Computed values

[r2SCAN] Cu6 Se8 Sn1 W1(110) surface (F-43m, no. 216), outermost layer half a layer of Cu4Se4, subsurface Cu2SnWSe4: isotropic surface stress f (tensile positive) = 0.0 N/m
[r2SCAN] Ag1 Ba3 Bi1 O6(11-20) surface (R-3c, no. 167), outermost layer Ba2O2, subsurface Ba: isotropic surface stress f (tensile positive) = 0.6 N/m
[r2SCAN+rVV10] BaCaAg2Sb2 (P-3m1), (10-10) surface, ending in AgSb over BaCa: isotropic surface stress f (tensile positive) = -0.1 N/m
[r2SCAN] LaRh5Si2 (Immm), (103) surface, ending in Si over 2 Rh: isotropic surface stress f (tensile positive) = 1.5 N/m
[r2SCAN] As1 Ni1 Se1(210) surface (P2_13, no. 198), outermost layer half a layer of Ni, subsurface AsSe: isotropic surface stress f (tensile positive) = 0.1 N/m
[r2SCAN+rVV10] Cd1 Ge1 Te4 Tl2(110) surface (I-42m, no. 121), outermost layer half a layer of Tl, subsurface Te: isotropic surface stress f (tensile positive) = 0.2 N/m
[r2SCAN] Au2Al (Pnma), (210) surface, ending in Au4Al2 over Au2Al: isotropic surface stress f (tensile positive) = 3.2 N/m
[r2SCAN] eta-Nb3Fe3N(100) surface (Fd-3m, no. 227), outermost layer half a layer of Nb, subsurface Nb: isotropic surface stress f (tensile positive) = 1.1 N/m
[r2SCAN] Au2 Sc1(001) surface (I4/mmm, no. 139), outermost layer Au, subsurface Sc: isotropic surface stress f (tensile positive) = 1.9 N/m
[r2SCAN+rVV10] As1 Ca1 Sb1 Sr1 Zn1(100) surface (Cmc2_1, no. 36), outermost layer As1 Ca1 Sb1 Sr1 Zn1, subsurface As1 Ca1 Sb1 Sr1 Zn1: isotropic surface stress f (tensile positive) = 0.5 N/m
[r2SCAN] Ge3 La5(0001) surface (P6_3/mcm, no. 193), outermost layer half a layer of La, subsurface La3Ge3: isotropic surface stress f (tensile positive) = 0.5 N/m
[r2SCAN] N2 Te1 Th2(101) surface (I4/mmm, no. 139), outermost layer Th, subsurface N: isotropic surface stress f (tensile positive) = 0.8 N/m
[r2SCAN] C1 Si7(100) surface (P-43m, no. 215), outermost layer half a layer of Si, subsurface 2 Si and SiC: isotropic surface stress f (tensile positive) = 2.4 N/m
[r2SCAN] Ce1 Co1 Ga1(100) surface (C2/m, no. 12), outermost layer Ga, subsurface Ce: isotropic surface stress f (tensile positive) = 2.1 N/m
[r2SCAN] Mo3Al2C (P4132), (100) surface, ending in Mo over Al: isotropic surface stress f (tensile positive) = 1.9 N/m
[r2SCAN] B20-type manganese monogermanide(110) surface, outermost layer Ge, subsurface MnGe: isotropic surface stress f (tensile positive) = 0.8 N/m
[r2SCAN] ScTiCu4 (P4/mmm), (110) surface, ending in ScTiCu4 over ScTiCu4: isotropic surface stress f (tensile positive) = 2.3 N/m
[r2SCAN] Ag3Sb (Pmmn), (010) surface, ending in half a plane of AgSb over 2 Ag: isotropic surface stress f (tensile positive) = 1.3 N/m